DFT results

YPtZn (Cmcm)
functional: r2SCAN
bulk resistivity times mean free path along the axis where the product is largest: 18.9 ×10⁻¹⁶ Ω m²

La4CoIn (C2/m)
functional: r2SCAN
bulk resistivity times mean free path along the axis where the product is largest: 41.5 ×10⁻¹⁶ Ω m²

orthorhombic AlSi2Y6 (Immm, #71)
functional: r2SCAN
bulk resistivity times mean free path along the axis where the product is largest: 55.1 ×10⁻¹⁶ Ω m²
transport spin polarisation: -3 %

tetragonal AgAu7Ba2 (P-4m2, #115)
functional: r2SCAN
bulk resistivity times mean free path along the axis where the product is largest: 46.9 ×10⁻¹⁶ Ω m²

monoclinic Au3CuSr3 (C2/m, #12)
functional: r2SCAN
bulk resistivity times mean free path along the axis where the product is largest: 29.4 ×10⁻¹⁶ Ω m²

hexagonal B4Ir3Y (P63/m, #176)
functional: r2SCAN
bulk resistivity times mean free path along the axis where the product is largest: 60.5 ×10⁻¹⁶ Ω m²

LaPdAl (Pnma)
functional: r2SCAN
bulk resistivity times mean free path along the axis where the product is largest: 50.1 ×10⁻¹⁶ Ω m²

Sc2Mn4Ni3C3 (C2/c)
functional: r2SCAN
bulk resistivity times mean free path along the axis where the product is largest: 61.8 ×10⁻¹⁶ Ω m²

orthorhombic Al3Ga8Y3 (Immm, #71)
functional: r2SCAN
bulk resistivity times mean free path along the axis where the product is largest: 28.0 ×10⁻¹⁶ Ω m²

monoclinic Bi4Ca (C2/c, #15)
functional: r²SCAN+rVV10
bulk resistivity times mean free path along the axis where the product is largest: 30.1 ×10⁻¹⁶ Ω m²

Sc6NiSn2 (P-62m)
functional: r2SCAN
bulk resistivity times mean free path along the axis where the product is largest: 65.4 ×10⁻¹⁶ Ω m²
transport spin polarisation: 30 %

Mg2Ag5Zn (Pbam)
functional: r2SCAN
bulk resistivity times mean free path along the axis where the product is largest: 10.6 ×10⁻¹⁶ Ω m²